In-Zn-O in the amorphous phase (In:Zn at. ratio 5:1), In atom (with a share of the trapped electrons; neighbours O at 2.16, 2.20, 2.21 and 2.22 Å; nearest metal In at 2.88 Å; 1.73 Å from the defect) at an O vacancy (charge 0; the missing O was bonded to 3 In; nearest metals In at 1.6 Å, In at 1.7 Å, In at 2.0 Å and In at 3.8 Å) by HSE06 on r²SCAN geometries (remark: such values missed their lab check, which had only other elements; a learned potential made the glass) => quadrupole coupling constant C_Q of ¹¹⁵In 195 MHz, asymmetry η_Q of the quadrupole coupling tensor 0.47
A-lanthanum sesquioxide, Zn incorporated on the La sublattice (Zn_La), charge 0, spin 1/2, about Cs symmetry, nucleus: La with 7 O at 2.34 to 2.80 Å, 2.8 Å from the atom with the most spin, mean of 2 alike by PBEsol on HSE06 geometries (remark: a lower, rearranged state exists; the isotropic part lacks core polarization) => A_iso(¹³⁹La) -7.06 MHz, anisotropic ¹³⁹La hyperfine coupling constant b (A∥ = a + 2b) -0.60 MHz